DFT results

When gaseous GaHFCl (name: chlorofluorohydridogallium) is calculated with ωB97M-V//ωB97X-D3(BJ), the root-mean-square radius of the extra electron's orbital in the relaxed anion is 1.9 Å.